Simulation summary

crystal; space group; case; method; remark; substitution energy [eV]
Ga₂Al₂N₃As; P1, triclinic; S-on-As substitution (next to 1 Al and 3 Ga), 1 of 4 replaced; r2SCAN; -; -0.95
Y₄SiGeTe₂; P2/m, monoclinic; Se-on-Te substitution (site 1 of 2), 1 of 8 replaced; r2SCAN; -; -0.68
Cu₂GeSe₃; P31m, trigonal; Al-on-Ge substitution, 1 of 6 replaced; HSE06; -; -2.27
Cu2ZnAlSe4; I-42m; Cd substituting for Al, 1 in 4; r2SCAN; -; 1.65
CuZn₂GaTe₄; I4̄2m, tetragonal; Se-on-Te substitution, 1 of 20 replaced; PBEsol+D3(BJ); doubtful: it includes the strain energy of another functional's geometry; -0.42
TaNbMo6; P4/mmm; W substituting for Nb, 1 in 4; mBEEF; doubtful: it includes the strain energy of another functional's geometry; 0.21
LiCa₃SbO₆; R3̄c, rhombohedral; Ge-on-Sb substitution, 1 of 4 replaced; HSE06; -; 1.74
MgLaPd₄In₂; R3̄m, rhombohedral; Li-on-Mg substitution, 1 of 4 replaced; PET-MAD-S 1.6 (machine-learned potential); -; 0.32